Calculated properties

alpha-magnesium sesquicarbide, tin substitutional on magnesium, substituted fraction x = 1/12 by r2SCAN meta-GGA → lattice parameter a 5.236 angstrom, cell parameter along the b axis 6.724 angstrom, cell parameter along the c axis 3.719 angstrom, relative change in volume per atom 4.662 %
HfV$_2$WO$_{10}$ in P4, no. 75 by r2SCAN meta-GGA → lattice parameter a 6.848 angstrom, cell parameter along the c axis 4.012 angstrom
zinc metasilicate (ZnSiO$_3$) in Ibam, no. 72, antimony substitutional on silicon, substituted fraction x = 1/8 by HSE06 hybrid DFT → lattice parameter a 9.349 angstrom, cell parameter along the b axis 10.72 angstrom, cell parameter along the c axis 5.646 angstrom, mean dopant-site bond length (CN = 4) 1.932 angstrom, relative change in volume per atom 0.980 %
Mo$_3$S$_2$Se$_4$, two-dimensional (2D) nanosheet by HSE06 hybrid DFT → lattice parameter a 3.237 angstrom, cell parameter along the b axis 16.81 angstrom, vertical height h between the lowest and highest atoms 3.370 angstrom
Cd$_2$SnSi$_2$O$_8$ in C2/m, no. 12, fluorine substitutional on oxygen (site 2 of 4), substituted fraction x = 1/16 by r2SCAN meta-GGA → lattice parameter a 13.43 angstrom, cell parameter along the b axis 3.050 angstrom, cell parameter along the c axis 10.41 angstrom, mean dopant–nearest-neighbour distance 1.625 angstrom, relative change in volume per atom 2.412 %
MoAl$_5$ in R-3c, no. 167, silver substitutional on molybdenum, with 25% silver by r2SCAN meta-GGA → lattice parameter a 4.925 angstrom, cell parameter along the c axis 26.53 angstrom, mean dopant-site bond length (CN = 12) 2.832 angstrom, relative change in volume per atom 2.171 %
ordered Cd$_{0.5}$Zn$_{0.5}$O in Cmmm, no. 65 by r2SCAN meta-GGA → lattice parameter a 7.891 angstrom, cell parameter along the b axis 8.716 angstrom, cell parameter along the c axis 3.382 angstrom
MgRhF$_6$ in R-3, no. 148, bismuth substitutional on rhodium, substituted fraction x = 1/4 by r2SCAN meta-GGA → lattice parameter a 5.039 angstrom, cell parameter along the c axis 13.86 angstrom, mean dopant-site bond length (CN = 6) 2.121 angstrom, relative change in volume per atom 3.987 %
cadmium cyanamide (CdCN$_2$) in R-3m, no. 166, vanadium substitutional on cadmium, with 25% vanadium by HSE06 hybrid DFT → lattice parameter a 3.498 angstrom, cell parameter along the c axis 14.41 angstrom, mean dopant-site bond length (CN = 6) 2.243 angstrom, relative change in volume per atom -4.480 %
ordered Ga$_{0.25}$Al$_{0.75}$As$_{0.75}$Sb$_{0.25}$ in Amm2, no. 38, beryllium substitutional on aluminum (next to 2 As and 2 Sb), substituted fraction x = 1/12 by r2SCAN meta-GGA → lattice parameter a 4.028 angstrom, cell parameter along the b axis 8.185 angstrom, cell parameter along the c axis 11.65 angstrom, mean dopant-site bond length (CN = 4) 2.358 angstrom, relative change in volume per atom -1.869 %
tantalum digermanide (TaGe$_2$) in P3$_1$12, no. 151 by DFT (PBEsol) → lattice parameter a 4.944 angstrom, cell parameter along the c axis 6.738 angstrom
Co$_2$IrPdSi$_2$ in P-4m2, no. 115 by r2SCAN meta-GGA → lattice parameter a 3.855 angstrom, cell parameter along the c axis 5.457 angstrom, ρ$_{calc}$ 9.678 g/cm³, mean nearest-neighbor separation 2.354 angstrom, mean separation ⟨d⟩ between iridium and its 4 closest neighbors 2.339 angstrom
V$_3$GaC in Cmcm, no. 63, boron substitutional on carbon, substituted fraction x = 1/6 by r2SCAN meta-GGA → lattice parameter a 2.986 angstrom, cell parameter along the b axis 10.13 angstrom, cell parameter along the c axis 7.965 angstrom, mean dopant-site bond length (CN = 6) 2.062 angstrom, relative change in volume per atom 0.477 %
Nb$_5$Te$_4$ in I4/m, no. 87 by DFT (PBEsol) → lattice parameter a 10.28 angstrom, cell parameter along the c axis 3.628 angstrom; vs experiment: a = 10.231, c = 3.719 Å (Ti5Te4 type)
ordered In$_{0.5}$Al$_{0.5}$P in Cm, no. 8 by r2SCAN meta-GGA → lattice parameter a 17.54 angstrom, cell parameter along the b axis 4.018 angstrom, cell parameter along the c axis 8.042 angstrom
Sc$_2$InC in R-3m, no. 166, zinc substitutional on indium, substituted fraction x = 1/7 by r2SCAN meta-GGA → lattice parameter a 3.343 angstrom, cell parameter along the c axis 22.85 angstrom, mean dopant-site bond length (CN = 12) 3.260 angstrom, relative change in volume per atom -0.955 %